Formula	Theory	Remark	Result
RuAl (110)/Mo-terminated Mo$_3$Si (110)	r2SCAN+rVV10	-	work of separation 4.39 J/m²; work of adhesion (at most twice the metal's surface energy) 4.39 J/m²; contact angle 51 degrees; spacing 1.85 Å
film of tetragonal CuAl$_2$ (101) on B1 MgO (100)	r2SCAN+rVV10	this method failed a lab check: work of separation	work of separation 0.72 J/m²